Calculated properties

(010)-oriented LiPoO2Br surface in P21/m, monoclinic, d_slab = 8.2 Å; HSE06; calculated energy band gap 3.9 eV
Ag4Zn2Ga5 in C2/m; BEEF-vdW; density of states within about 0.4 eV of the Fermi energy 0.311 states/eV per atom
KMgCl3 in P4/mbm, neutral Cl vacancy (4-fold site), 40-atom cell; r²SCAN+rVV10; net μ_spin per cell 1 μ_B; max. atomic spin moment ms 0.062 μ_B
TiBi in P4/nmm, sheet, 1 layer; PBEsol+DMFT; maximum dynamically screened moment of a d shell in the paramagnetic state 0.178 μ_B; max. instantaneous d moment 1.665 μ_B; ratio of the quasiparticle effective mass to the band mass 1.182
monoclinic Sr2SiO4, sulfur on the oxygen site (site 3 of 4), 1/16 substitution; AM05 (remark: doubtful: it includes the strain energy of another functional's geometry); ΔE_sub 3.6 eV
ZrNi6Si4 in P-6m2, hexagonal, germanium on the silicon site (6-fold site), 12.5% Ge-doped; r2SCAN; a-axis lattice constant 6.558 Å; length of lattice vector c 3.595 Å; avg. dopant–NN distance (6 neighbors) 2.376 Å; relative change in mean atomic volume 1.031 %
(010)-oriented Ge2Bi2Se5 surface in Cm, monoclinic, d_slab = 8.6 Å; PET-OMAD-S (machine-learned potential); E_surf 0.3 J/m2
HfSTe in P2/m, monoclinic, nanosheet, 4-layer slab; r²SCAN+D3(BJ); cleavage energy 0.4 J/m2
Np2Se5 in P42/nmc, (001) surface, 15.5 Å film; rVV10 (remark: doubtful: the k-mesh, or the interpolation on it, may be too coarse); max. atomic spin moment ms 3.295 μ_B
(100)-oriented Mg2HgZnS4 surface in I-42m, tetragonal, d_slab = 5.7 Å; PBEsol; calculated minimum direct band gap 2.087 eV
Ba2SrB2O6 in C2/m, monoclinic, neutral lithium interstitial, 33-atom supercell; TM; net μ_spin per cell 0.926 μ_B; max. atomic spin moment ms 0.044 μ_B
delafossite PdCoO2 in R-3m; TASK; density of states within about 0.4 eV of the Fermi energy 0.192 states/eV per atom
Cu4CoSn2S7 in C2; r²SCAN+rVV10 (remark: not the ground state; doubtful: it includes the strain energy of another functional's geometry); E_f -0.5 eV atom⁻¹
(110)-oriented TlInF3 surface in C2/m, monoclinic, d_slab = 16.7 Å; HSE06; calculated minimum direct band gap 3.431 eV
AlGeTe3 in P-31m, trigonal, nanosheet, number of layers: 1; HISS; calculated minimum direct band gap 2.380 eV; hole effective mass (harmonic mean over directions) 0.234 m_e
(010)-oriented CsCNSe surface in Pnma, orthorhombic, d_slab = 6.3 Å; EV93; ionization potential (IP) 4.9 eV